Q: What does DFT-PBEsol give for the (1 0 0) FeRuSi surface in Cmcm (5.7 Å thick film)?
A: The magnetization M is 0.84 μB per atom.

Task: estimate the HLE16 result for the (110) surface of Cu2Ge3O8 in C2/m (9.7 Å film) (remark: not the ground state).
Answer: magnetization M 0.15 μB per atom

Q: What does SOGGA give for the (1 0 0) PrSn2 surface in Cmmm (4.5 Å thick film)?
A: The magnetization M is 0.95 μB per atom.

Q: What does DFT (r2SCAN) give for the (1 1 0) Al2FeRu surface in Fm-3m (8.3 Å thick film)?
A: The magnetization M is 0.64 μB per atom.

Task: estimate the hybrid DFT (HSE06) result for Ag2Cr2Se6Ti in P-31m.
Answer: magnetization M 0.55 μB per atom

Task: estimate the DFT-PBEsol result for FePdTe4 in P2/m.
Answer: magnetization M 0.10 μB per atom

Q: What does DFT (r2SCAN) give for a (110)-oriented film of Fe5O8 (around 10 angstroms thick, outermost oxygen swapped out for selenium)?
A: The magnetization M is 1.54 μB per atom.

Task: estimate the DFT-PBEsol result for the (100) surface of GdTe2 in P4/nmm (6.6 Å film).
Answer: magnetization M 2.29 μB per atom